First-principles data

| formula | space group | functional | d_avg (B site to first-shell neighbours) [Å] |
|---|---|---|---|
| B4NPAs2 | Pm | r²SCAN | 1.842 |
| B2Al2NP3 | C2 | HSE | 1.594 |